DFT results

Re2S3Te [Pm, No. 6] by r²SCAN+D3(BJ) -> ⟨d_NN⟩ (Re site, 6-fold coordination) 2.478 Å